Computed values

## K2Sb4S7 (space group C2/c)
r²SCAN, of the electrons alone, at long wavelengths results
optical birefringence: 0.385
optical refractive index: 2.564

## Ga4TeSe3 (space group Cm)
r²SCAN, of the electrons alone, at long wavelengths results
optical birefringence: 0.343
optical refractive index: 2.698

## (100) MnBaSe2 surface (space group Pnma)
r²SCAN+rVV10 results
surface energy γ: 0.63 J/m2

## ordered MgTe0.25S0.75 (space group R3m)
r²SCAN+rVV10 results
theoretical band gap E_g: 1.80 eV

## AlPd2Ca2 (space group C2/c)
r²SCAN results
total magnetic moment per atom: 0.00 Bohr magnetons per atom

## Nb2TiZnO8 (space group C2/c)
r²SCAN results
r2SCAN high-frequency relative permittivity: 5.64

## Ga2Cu2Te3Se (space group C2)
r²SCAN results
shear modulus of elasticity: 29 GPa
elastic modulus: 75 GPa

## Ag2HgGeTe2Se2 (space group C2)
r²SCAN results
heat of formation: -0.18 eV/atom

## (114) Fe2TiB4 surface (space group Immm)
r²SCAN results
electron work function: 4.43 eV

## Cr5Mo (space group Cmmm)
r²SCAN results
bulk modulus B: 127 GPa

## GaPdBa (space group P213)
r²SCAN results
median-to-maximum ratio of the plasma frequencies along the three principal axes: 1
solar absorption efficiency of a flat surface: 49 %
light transmittance τ_v of a layer of thickness 10 nm under daylight illumination: 27 %
−ε_1/ε_2 at 633 nm: 0.00
optical reflectivity at a wavelength of 633 nm: 52 %
polarization contrast in reflectance at 633 nm: 0 points

## Co3Cu3Te2O12 (space group I213)
r²SCAN+U results
theoretical band gap E_g: 1.66 eV

## In2ZnSiN4 (space group I-42m)
AMSET (on HSE06's bands) results
electron drift mobility in the photodiode: 619.5 cm²/(V s)
photodiode hole mobility μ_h: 44.5 cm²/(V s)

## ZrHf4C4 (space group I4/m)
the bands' velocities (r²SCAN, with PBEsol's spin-orbit correction) results
Drude plasma frequency from r2SCAN, SOC-corrected where applicable: 3.33 eV

## Li2KP (space group Pmmn)
HSE results
theoretical band gap E_g: 1.69 eV

## BeZnTe2 (space group P-4m2)
r²SCAN results
V/N: 25.5 Å3/atom

## Ga3In2Y3O12 garnet
r²SCAN results
V/N: 12.5 Å3/atom

## GaSr2GeP (space group P21/m)
HSE results
theoretical band gap E_g: 0.42 eV

## BaIrGa6 (space group P4/mmm)
r²SCAN results
V/N: 20.0 Å3/atom

## BiSbTe3 (space group R3m)
HSE06, on the structure from r²SCAN+rVV10, of the electrons alone, at long wavelengths results
HSE06-calculated refractive-index anisotropy Δn: 1.217
HSE06 refractive index: 5.227

## (101) Co3Tb2Ge5 surface (space group Ibam)
r²SCAN results
surface energy γ: 1.19 J/m2

## L12 trinickel silicide
r²SCAN results
shear modulus of elasticity: 117 GPa
elastic modulus: 303 GPa
experiment: Young's modulus 139.3 GPa

## MnCa2S3 (space group Pnma)
r²SCAN+rVV10 results
remark: without scattering by spins
lattice thermal conductivity along the a axis at room temperature from the Boltzmann transport equation with r2SCAN: 2.07 W/(m·K)
κ_ph(300 K) parallel to b from the Peierls–Boltzmann equation at the r²SCAN level: 3.17 W/(m·K)
c-axis phonon thermal conductivity κ_ph at room temperature (Boltzmann transport equation, r²SCAN meta-GGA): 1.47 W/(m·K)
Tr(κ_L)/3 of the isotopically pure material at room temperature (BTE, r2SCAN functional): 2.25 W/(m·K)
r2SCAN Boltzmann-transport lattice thermal conductivity κ_l along the best-conducting direction at room temperature: 3.17 W/(m·K)

## CrGeSbO6 (space group P42nm)
HSE results
phonon mean free path at which the normalized cumulative κ_L reaches 0.5 (BTE with HSE06, T = 300 K): 123.6 nm
τ_4ph⁻¹/τ_tot⁻¹ for heat-carrying phonons at room temperature (HSE06, Boltzmann equation): 2.1 %